Ru3Te8 in R-3 was studied in r²SCAN, where its lattice constant a equals 9.342 Å and its lattice constant c equals 10.92 Å.
Within SOGGA, the neutral point defect Va(Al) in tetragonal Ta4Mn5Al in No. 123 (simulation box of 40 atoms) (remark: doubtful: the result may owe much to the strain of another method's geometry) is found to have a net spin moment of the cell of 11.74 μB and a largest spin moment on one atom of 1.687 μB.
The point defect P(O) (site 1 of 3) in orthorhombic La4Ni3O8 in No. 69 (on 1 of 16 sublattice sites) was studied in HSE06 (remark: doubtful: it includes the strain energy of another functional's geometry), where its substitution energy equals 2.24 eV.
Within MACE-MPA-0+D3(BJ) (machine-learned potential), vacancy-ordered double perovskite Cs2SnBr6 in Fm-3m is found to have an energy of formation of -1.58 eV per atom.
monoclinic C4N2H12Br in No. 14 was studied in r²SCAN, where its shear modulus (Hill average) equals 5.34 GPa, its Young's modulus (Hill average) equals 13.85 GPa, its Poisson's ratio (Hill average) equals 0.296, its longitudinal speed of sound in a polycrystal equals 3.401 km/s, its transverse speed of sound in a polycrystal equals 1.829 km/s and its elastic Debye temperature equals 290.2 K.
The point defect Hf(Ti) in hexagonal Ti3Rh2In3 in No. 189 (on 1 of 9 sublattice sites) was studied in r2SCAN+D3(BJ), where its substitution energy equals -0.08 eV.
Within HSE06@PBE, tetragonal K2Na2OBr2 in No. 139 is found to have a computed band gap of 2.69 eV.
Within r²SCAN, Tl substituting for Hg in Cu2HgSiSe4 in Pmn21 (1 in 4) is found to have a substitution energy of 0.27 eV.
The neutral point defect C(i) in tetragonal NiAu3 in No. 123 (simulation box of 32 atoms) was studied in r2SCAN+SOC (remark: doubtful: the average over energy may be far from the value at the Fermi level itself, and can even change the other way), where its density of states within about 0.4 eV of the Fermi level equals 0.531 states/eV per atom.
Within r²SCAN, InGa5AlSb7 in Cm is found to have a lattice constant a of 7.591 Å, a lattice constant b of 4.387 Å and a lattice constant c of 25.20 Å.
Within BEEF-vdW, triclinic Pt2SeS2Te in No. 1 is found to have a density of states within about 0.4 eV of the Fermi level of 0.252 states/eV per atom.
Within vdW-DF, the (100) tetragonal Ti2W2CN surface in No. 119 (thickness t = 4.2 Å) (remark: doubtful: it includes the strain energy of another functional's geometry) is found to have a surface energy of 1.99 J/m².